Calculated properties

isolated neutral Nb–Cd diatomic system, lowest-energy electronic solution found, head-on encounter, energy as E_CM
functional: scalar-relativistic MP2
remark: not checked against measurements
minimum interatomic separation R_min in a collision at 3 eV: 2.037 Å
minimum interatomic separation R_min in a collision at 10 eV: 1.765 Å
minimum interatomic separation R_min in a collision at 30 eV: 1.482 Å
minimum interatomic separation R_min in a collision at 100 eV: 1.180 Å
minimum interatomic separation R_min in a collision at 300 eV: 0.929 Å
minimum interatomic separation R_min in a collision at 1000 eV: 0.694 Å

isolated neutral Sn–La diatomic system, lowest-energy electronic solution found, head-on encounter, energy as E_CM
functional: scalar-relativistic PBE0
remark: not checked against measurements
minimum interatomic separation R_min in a collision at 1000 eV: 0.739 Å
minimum interatomic separation R_min in a collision at 3000 eV: 0.533 Å

isolated neutral Mo–Lu diatomic system, lowest-energy electronic solution found, head-on encounter, energy as E_CM
functional: scalar-relativistic Hartree-Fock
remark: not checked against measurements
minimum interatomic separation R_min in a collision at 3 eV: 2.114 Å
minimum interatomic separation R_min in a collision at 10 eV: 1.717 Å
minimum interatomic separation R_min in a collision at 30 eV: 1.445 Å
minimum interatomic separation R_min in a collision at 100 eV: 1.165 Å
minimum interatomic separation R_min in a collision at 300 eV: 0.933 Å
minimum interatomic separation R_min in a collision at 1000 eV: 0.700 Å

an isolated pair of neutral Sc and Ir atoms, lowest electronic state found, head-on collision, by centre-of-mass energy
functional: scalar-relativistic MP2
remark: not checked against measurements; lacks spin-orbit coupling, which matters here
minimum interatomic separation R_min in a collision at 30 eV: 1.266 Å
minimum interatomic separation R_min in a collision at 100 eV: 1.055 Å

an isolated pair of neutral Ru atoms, lowest electronic state found, head-on collision, by centre-of-mass energy
functional: scalar-relativistic MP2
remark: not checked against measurements; less sure, as one determinant describes the pair poorly; far from CCSD(T), as second order isn't enough
minimum interatomic separation R_min in a collision at 10 eV: 1.451 Å
minimum interatomic separation R_min in a collision at 30 eV: 1.318 Å

isolated neutral C–Te diatomic system, lowest-energy electronic solution found, head-on encounter, energy as E_CM
functional: scalar-relativistic CCSD(T)
remark: not checked against measurements
minimum interatomic separation R_min in a collision at 1000 eV: 0.434 Å
minimum interatomic separation R_min in a collision at 3000 eV: 0.2747 Å

isolated neutral Na–Fe diatomic system, lowest-energy electronic solution found, head-on encounter, energy as E_CM
functional: scalar-relativistic Hartree-Fock
remark: not checked against measurements
minimum interatomic separation R_min in a collision at 1 eV: 2.396 Å
minimum interatomic separation R_min in a collision at 3 eV: 1.953 Å
minimum interatomic separation R_min in a collision at 10 eV: 1.466 Å
minimum interatomic separation R_min in a collision at 30 eV: 1.156 Å
minimum interatomic separation R_min in a collision at 100 eV: 0.871 Å
minimum interatomic separation R_min in a collision at 300 eV: 0.618 Å

isolated neutral In–I diatomic system, lowest-energy electronic solution found, head-on encounter, energy as E_CM
functional: scalar-relativistic MP2
remark: not checked against measurements
minimum interatomic separation R_min in a collision at 1 eV: 2.034 Å
minimum interatomic separation R_min in a collision at 3 eV: 1.952 Å
minimum interatomic separation R_min in a collision at 10 eV: 1.776 Å
minimum interatomic separation R_min in a collision at 30 eV: 1.540 Å
minimum interatomic separation R_min in a collision at 100 eV: 1.250 Å
minimum interatomic separation R_min in a collision at 300 eV: 1.001 Å

an isolated pair of neutral Al and V atoms, lowest electronic state found, head-on collision, by centre-of-mass energy
functional: scalar-relativistic CCSD(T)
remark: not checked against measurements
minimum interatomic separation R_min in a collision at 1 eV: 1.894 Å
minimum interatomic separation R_min in a collision at 3 eV: 1.732 Å
minimum interatomic separation R_min in a collision at 10 eV: 1.444 Å
minimum interatomic separation R_min in a collision at 30 eV: 1.178 Å
minimum interatomic separation R_min in a collision at 100 eV: 0.915 Å
minimum interatomic separation R_min in a collision at 300 eV: 0.653 Å

an isolated pair of neutral Tc and Tl atoms, lowest electronic state found, head-on collision, by centre-of-mass energy
functional: scalar-relativistic ωB97M-V
remark: not checked against measurements
minimum interatomic separation R_min in a collision at 300 eV: 0.988 Å
minimum interatomic separation R_min in a collision at 1000 eV: 0.744 Å
minimum interatomic separation R_min in a collision at 3000 eV: 0.544 Å

isolated neutral Pd–Hf diatomic system, lowest-energy electronic solution found, head-on encounter, energy as E_CM
functional: scalar-relativistic Hartree-Fock
remark: not checked against measurements
minimum interatomic separation R_min in a collision at 300 eV: 0.944 Å
minimum interatomic separation R_min in a collision at 1000 eV: 0.717 Å
minimum interatomic separation R_min in a collision at 3000 eV: 0.529 Å

isolated neutral Y–Rh diatomic system, lowest-energy electronic solution found, head-on encounter, energy as E_CM
functional: scalar-relativistic Hartree-Fock
remark: not checked against measurements
minimum interatomic separation R_min in a collision at 1000 eV: 0.672 Å
minimum interatomic separation R_min in a collision at 3000 eV: 0.4754 Å